DFT results

compound & symmetry & case & functional & remark & result \\
\hline
CGe$_5$Si$_2$ & P3m1 & -0.75% uniaxial strain along [11-20] & HSE06 & - & density of states within about 0.2 eV of the Fermi level 0.046 states/eV per atom; energy relative to the unstrained cell 0.507 meV/atom; uniaxial stress, positive in tension -1.132 GPa \\
Pt5SnSi & P4/mmm & - & LDA & - & density of states within about 0.2 eV of the Fermi level 0.150 states/eV per atom \\
BaSr2Mg & Fm-3m & - & AM05+SOC & doubtful & density of states within about 0.2 eV of the Fermi level 0.955 states/eV per atom; mean Fermi velocity 3.145 10⁵ m/s \\
ordered Hf$_{0.25}$Ti$_{0.75}$ & P4/mmm & - & LDA (VWN) & - & density of states within about 0.2 eV of the Fermi level 1.729 states/eV per atom; mean Fermi velocity 3.294 10⁵ m/s \\
Ge$_2$LaPdSi & I4mm & -2% biaxial strain in the (100) plane & LDA & - & density of states within about 0.2 eV of the Fermi level 0.272 states/eV per atom; mean in-plane stress, positive in tension -3.488 GPa \\
Au$_3$Ru & Pm-3m & on the lattice of RuPt3 & r2SCAN+rVV10 & - & density of states within about 0.2 eV of the Fermi level 1.152 states/eV per atom; mean Fermi velocity 2.909 10⁵ m/s; Drude plasma energy (mean over directions) 4.688 eV; resistivity times mean free path, ρλ (mean over directions) 8.750 10⁻¹⁶ Ω m² \\
HfSiZr & Ima2 & - & r2SCAN+SOC & - & density of states within about 0.2 eV of the Fermi level 0.403 states/eV per atom \\
Lu2ZrN2 & R-3m & - & r2SCAN+D3(BJ) & - & density of states within about 0.2 eV of the Fermi level 0.439 states/eV per atom \\
Ag$_3$La$_2$Pt$_4$Zn & C222 & -1% biaxial strain in the (100) plane & rev-vdW-DF2 & - & density of states within about 0.2 eV of the Fermi level 0.387 states/eV per atom \\
CrHf$_2$N & Immm & on the lattice of Hf2TiN & LDA & - & density of states within about 0.2 eV of the Fermi level 0.894 states/eV per atom; mean Fermi velocity 2.142 10⁵ m/s; spin polarisation near the Fermi level 27.06 %; largest spin moment on one atom 1.340 μB \\
AgNiPtZn & I-4m2 & on the lattice of MgPtNiZn & rSCAN & - & density of states within about 0.2 eV of the Fermi level 0.469 states/eV per atom; mean Fermi velocity 5.797 10⁵ m/s; largest spin moment on one atom 0.056 μB \\
In$_3$IrRhTi$_3$ & P-6 & - & BEEF-vdW & doubtful: the average over energy may be far from the value at the Fermi level itself, and can even change the other way & density of states within about 0.2 eV of the Fermi level 0.556 states/eV per atom \\
NZn & F-43m & - & SCAN & - & density of states within about 0.2 eV of the Fermi level 0.745 states/eV per atom; mean Fermi velocity 4.698 10⁵ m/s \\
LaLi4In & Cmmm & - & SOGGA & - & density of states within about 0.2 eV of the Fermi level 0.614 states/eV per atom \\
InNZr$_2$ & R-3m & - & r2SCAN & - & density of states within about 0.2 eV of the Fermi level 0.433 states/eV per atom; mean Fermi velocity 4.006 10⁵ m/s \\
AgPd$_4$Y & F-43m & - & r2SCAN+D3(BJ) & - & density of states within about 0.2 eV of the Fermi level 0.746 states/eV per atom \\
AgCd$_2$Zr & P4/mmm & - & PBEsol & - & density of states within about 0.2 eV of the Fermi level 0.973 states/eV per atom; mean Fermi velocity 3.706 10⁵ m/s; shear modulus (Hill average) 31.23 GPa; Young's modulus (Hill average) 84.67 GPa; elastic constant C11 113.3 GPa; elastic constant C12 92.96 GPa \\
LaPtZn & P-6m2 & - & optB88-vdW & - & density of states within about 0.2 eV of the Fermi level 0.632 states/eV per atom; mean Fermi velocity 4.807 10⁵ m/s \\
ordered CaHf$_{0.5}$Zr$_{0.5}$Sb$_{0.5}$P$_{1.5}$ & Pm & at 1 GPa & PBEsol & - & density of states within about 0.2 eV of the Fermi level 0.198 states/eV per atom \\
BaGa$_2$Pd$_2$Y & P-3m1 & - & PBEsol & - & density of states within about 0.2 eV of the Fermi level 0.689 states/eV per atom; shear modulus (Hill average) 16.91 GPa; Young's modulus (Hill average) 46.63 GPa; elastic constant C11 106.2 GPa; elastic constant C12 60.97 GPa; elastic constant C13 49.16 GPa \\
Al$_3$Ti$_4$ & P6/mmm & - & HSE06 & - & density of states within about 0.2 eV of the Fermi level 0.388 states/eV per atom; shear modulus (Hill average) 105.6 GPa; Young's modulus (Hill average) 247.0 GPa; elastic constant C11 280.8 GPa; elastic constant C12 43.49 GPa; elastic constant C13 61.91 GPa \\
Ge$_3$PtSr & I4mm & +2.4% uniaxial strain along [001] & r2SCAN & - & density of states within about 0.2 eV of the Fermi level 0.314 states/eV per atom; energy relative to the unstrained cell 3.009 meV/atom; uniaxial stress, positive in tension 2.071 GPa \\
AuNbTi & P4/nmm & +1.6% uniaxial strain along [100] & r2SCAN+rVV10 & - & density of states within about 0.2 eV of the Fermi level 0.852 states/eV per atom; energy relative to the unstrained cell 1.615 meV/atom; uniaxial stress, positive in tension 2.049 GPa \\
AgCu$_7$ & Fm-3m & - & vdW-DF-cx & - & density of states within about 0.2 eV of the Fermi level 0.305 states/eV per atom \\
epsilon-OTi & - & -2.4% biaxial strain in the (10-10) plane & r2SCAN & - & density of states within about 0.2 eV of the Fermi level 0.107 states/eV per atom; energy relative to the unstrained cell 18.07 meV/atom; mean in-plane stress, positive in tension -11.99 GPa \\
Li$_7$Sb & P-6m2 & - & r2SCAN+SOC & - & density of states within about 0.2 eV of the Fermi level 0.265 states/eV per atom \\
InTa$_3$ & Pm-3n & - & PBEsol & - & density of states within about 0.2 eV of the Fermi level 1.469 states/eV per atom; energy relative to the P4/mmm structure 81.30 meV/atom \\
Nb4N3 & Cmmm & - & r2SCAN & - & density of states within about 0.2 eV of the Fermi level 0.477 states/eV per atom \\
MgOSc$_3$ & Pm-3m & - & LDA & - & density of states within about 0.2 eV of the Fermi level 0.607 states/eV per atom \\
Al$_2$LaY & P4/mmm & - & HSE06 & - & density of states within about 0.2 eV of the Fermi level 0.335 states/eV per atom; shear modulus (Hill average) 38.83 GPa; Young's modulus (Hill average) 95.43 GPa; elastic constant C11 80.55 GPa; elastic constant C12 47.99 GPa; elastic constant C13 45.01 GPa \\
Co$_2$PtTi & P4/mmm & -2.25% biaxial strain in the (001) plane, other dimensions held & LDA (VWN) & - & density of states within about 0.2 eV of the Fermi level 1.006 states/eV per atom; mean Fermi velocity 2.712 10⁵ m/s; largest spin moment on one atom 0.000 μB \\
AgCu$_2$Pd$_3$ & P4/mmm & - & WC & - & density of states within about 0.2 eV of the Fermi level 0.971 states/eV per atom \\